Calculated properties

PBEsol gives Zr3V (space group Cmcm) (on the lattice of Nb3V) a N(E) within ~0.2 eV of E_F of 1.302 states/eV per atom.
PBEsol predicts that tetragonal Rb2LiAuH6 (space group I4/mmm, tetragonal) (-1% uniaxial strain parallel to [100]) (remark: doubtful) has a m_h* (harmonic average over directions) of 0.761 m0.